Simulation summary

formula; symmetry; case; method; result
MnOs2Al3 intermetallic; Cmmm; -; HISS; total magnetic moment per atom 0.0 μB per atom
PtAg3 intermetallic; Pm-3m; external pressure of 4 GPa; PBEsol; ⟨v_F⟩ 8.099 10⁵ m/s
magnesium gallium carbide Mg3GaC; Pm-3m; -; HSE06; "VRH Poisson's ratio 0.236; polycrystalline longitudinal sound velocity 6.442 km s⁻¹; polycrystalline transverse sound velocity 3.787 km s⁻¹; Debye characteristic temperature from elastic data 486.5 K"
HfSi2GeO8; Cmm2; -; PET-OMAD-S (machine-learned potential); average volume per atom 9 Å³/atom
Al6GaAs5Sb2; R3m; -; PBEsol; "elastic constant C33 128.9 GPa; elastic constant C44 31.24 GPa; VRH Poisson's ratio 0.267; hardness (Vickers, empirical estimate) 5.391 GPa; polycrystalline longitudinal sound velocity 5.227 km s⁻¹; polycrystalline transverse sound velocity 2.949 km s⁻¹"
barium strontium aluminum oxide BaSrAl4O8; P-31m; -; LDA; calculated VBM–CBM gap 4.4 eV
AlBN2; P3m1; +4.5% shear deformation between [11-20] and [1-100]; HSE06; calculated VBM–CBM gap 5.4 eV
hafnium aluminum carbide Hf5AlC2; P-6m2; -; r2SCAN; "phonon-limited basal-plane resistivity at 300 K 25.63 μΩ·cm; 300 K lattice-scattering resistivity along c 185.4 μΩ·cm; electron mean free path at 300 K 6.950 nm"
pyrite-type ZnS2; -; -; HSE06; calculated minimum direct band gap 2.934 eV
ordered MgS0.8Te0.2; I-4m2; +2% equibiaxial strain in (001); PBEsol; average volume per atom 25 Å³/atom
GaSnSe3; P-31m; -; LDA; density of electronic states g(E) within roughly 0.2 eV on either side of the Fermi level 0.069 states/eV per atom
Hg2AgBSe3S; Pmn2_1; -; HSE06; calculated VBM–CBM gap 1.0 eV